With PBE+D3, we obtain for GaSb [R-3m] (external pressure of 2 GPa) (remark: doubtful: it includes the strain energy of another functional's geometry) an enthalpy relative to the wurtzite phase of 51.36 meV per atom. Calculations on NaCl-type MgTe (external pressure of 3 GPa) with r2SCAN+SOC yield an enthalpy relative to the wurtzite phase of -59.16 meV per atom. With vdW-DF-C09, we obtain for cubic AlN [F-43m] (external pressure of 3 GPa) an enthalpy relative to the wurtzite phase of 19.81 meV per atom. Calculations on rock-salt CdS (external pressure of 3 GPa) with LDA (remark: doubtful: it includes the strain energy of another functional's geometry) yield an enthalpy relative to the wurtzite phase of -13.09 meV per atom.